First-principles data

We ran r2SCAN meta-GGA on Mn6Ga5 [P63/mmc] and found that its K0 is 83 GPa. When YSe₃ [Cmcm] is calculated with r²SCAN+rVV10, the K0 is 56 GPa.